{"formula": "Ge3N4", "sg": "No. 220", "xc": "AM05", "remark": "doubtful: it includes the strain energy of another functional's geometry", "E − E(P63/m) [meV per atom]": 40.40}